First-principles data

Compound	Symmetry	System	Functional	Remark	Result	lab value
ZrCoNiCu	Pmmm	-	HSEsol	-	mean atomic volume 13 Å^3/atom	-
tungsten titanium molybdenum selenide W₂TiMoSe₈	Pmm2, no. 25	-	r2SCAN+rVV10	-	average DOS within approximately ±0.4 eV of the Fermi level 0.294 states/eV per atom	-
Rh₃Cd₂In intermetallic	P4/mmm, no. 123	-	SevenNet-0 (machine-learned potential)	without LO-TO splitting	highest-frequency Γ mode without LO–TO splitting 158 cm-1	-
O₈S₂Sn	C2/m, no. 12	under 3 GPa pressure	evGW0@r2SCAN	-	computed Eg 6.3 eV	-
magnesium vanadium fluoride MgVF₆	C2/m, no. 12	-1% isotropic strain within the (100) plane	r2SCAN	-	mean atomic volume 13 Å^3/atom	-
Zr2VSi2	P4/mbm	-	SCAN+rVV10	-	optical reflectivity at a wavelength of 589 nm 50.08 %; n at 589 nm 3.195; optical constant k at λ = 589 nm 2.829; n at 193 nm 2.321; optical constant k at λ = 193 nm 2.378	-
Nb₆Cr intermetallic	C2/m, no. 12	-	GFN1-xTB (tight binding)	-	mean atomic volume 17 Å^3/atom	-
SrMg₂Cu intermetallic	Cmcm, no. 63	-	LAK	doubtful: it includes the strain energy of another functional's geometry	formation energy per atom -0.1 eV per atom	-
BeCN2	I-42d	+1.5% biaxial strain in the (001) plane, other dimensions held	PBE0	-	computed Eg 6.7 eV	-
Ta₂Ga intermetallic	I4/mmm, no. 139	-	r2SCAN	-	average DOS within approximately ±0.2 eV of the Fermi level 0.766 states/eV per atom; ⟨vF⟩ 3.250 10⁵ m/s; Hill shear modulus 78.93 GPa; aggregate Young's modulus Y (VRH) 207.5 GPa; elastic constant C11 247.0 GPa; elastic constant C12 184.9 GPa	-
zirconium platinum selenide ZrPt₂Se₆	P3̄1m, no. 162	-	LDA	-	computed Eg 0.5 eV	-
CsHBr2	I4/mcm	-	PBEsol	-	mean atomic volume 34 Å^3/atom	-
magnesium zinc sulfide MgZnS₂	P1, no. 1	chemically ordered, P1	r2SCAN	-	formation energy per atom -1.3 eV per atom	-
Pd₄CuIn intermetallic	F4̄3m, no. 216	lattice fixed to that of Ni₄CuIn	LDA	-	average DOS within approximately ±0.2 eV of the Fermi level 0.383 states/eV per atom	-
magnesium cadmium telluride MgCdTe₂	P4̄m2, no. 115	-	r2SCAN	-	elastic constant C13 33.57 GPa; elastic constant C33 49.39 GPa; elastic constant C44 19.58 GPa; isotropic Poisson ratio (VRH) 0.341; polycrystalline P-wave velocity 3.497 km/s; transverse acoustic velocity vT in polycrystalline form 1.716 km/s	-
GeP₄Pd₂Si₅	P1, no. 1	-	rev-vdW-DF2	doubtful: the gap is so narrow that the bands may be crossed or inverted	computed minimum direct band gap 0.875 eV	-
ScNi4Zn	F-43m	-	r2SCAN	-	lattice parameter a 6.686 Å; mass per unit volume 7.668 g/cm3; avg. NN distance rNN 2.489 Å; minimum distance from Zn to its nearest neighbors 2.770 Å; largest Zn–ligand distance in the first coordination shell 2.895 Å	-
C₇H₇NO₃Se	P1̄, no. 2	-	r2SCAN+rVV10	-	effective mass of electrons 2.72 mₑ	-
chalcopyrite InLiSe₂	I4̄2d, no. 122	-	HSE06	-	computed Eg 2.6 eV	InLiSe2 (Pna21): band gap = 2.85 eV
TiNb11	Cmmm	-	r2SCAN	-	lattice parameter a 4.667 Å; lattice constant b 13.99 Å; unit cell dimension c 6.594 Å; mass per unit volume 8.251 g/cm3; avg. NN distance rNN 2.839 Å; largest Nb–ligand distance in the first coordination shell 2.881 Å	-
NbAu₂Co intermetallic	P4/mmm, no. 123	-	PET-OMat-S (machine-learned potential)	doubtful: it relaxed to a cell whose proportions differ from the given one's by over 8%	formation energy per atom 0.2 eV per atom	-
hafnium titanium silicide Hf₂Ti₂Si₃	C2/m, no. 12	-	PBEsol	-	average DOS within approximately ±0.2 eV of the Fermi level 0.618 states/eV per atom	-
CoPt3Ni4	Imm2	+2% biaxial strain in the (100) plane	HISS	-	computed Eg 0.0 eV	-
GeIn₅S₄	I4/m, no. 87	-	SevenNet-l3i5 (machine-learned potential)	-	lowest q = 0 optical phonon frequency ν_opt (minus sign if imaginary) 38.94 cm-1	-
BiGeI₆Rb	P312, no. 149	-	HSE06	-	mass per unit volume 4.272 g/cm3; avg. NN distance rNN 3.104 Å; lattice parameter a 7.839 Å; unit cell dimension c 8.243 Å; Rb-site bond length averaged over the 6 nearest neighbours 3.731 Å	-
cesium sodium phosphide CsNa₂P	Fm3̄m, no. 225	-	LDA	-	formation energy per atom -0.3 eV per atom	-
yttrium vanadium oxide YV₂O₆	C2/m, no. 12	-	r2SCAN	-	formation energy per atom -3.0 eV per atom	-
TiW2TaSi4	Pmm2	-	r2SCAN	-	mean atomic volume 15 Å^3/atom	-
magnesium copper indium sulfide MgCu₂In₂S₅	P1, no. 1	chemically ordered, Cm	r2SCAN	-	mean atomic volume 21 Å^3/atom	-
Mn₂FeCo₄Ni₅ intermetallic	Pmm2, no. 25	+3% isotropic strain within the (001) plane	PBEsol	-	mean atomic volume 11 Å^3/atom	-
tantalum zinc gallium carbide Ta₄ZnGaC₂	P6̄m2, no. 187	-	mBEEF	doubtful: it includes the strain energy of another functional's geometry	formation energy per atom -0.4 eV per atom	-
MnRh₄CuGa₂ intermetallic	P4/mmm, no. 123	-	PET-OMat-S (machine-learned potential)	without LO-TO splitting	highest-frequency Γ mode without LO–TO splitting 250 cm-1	-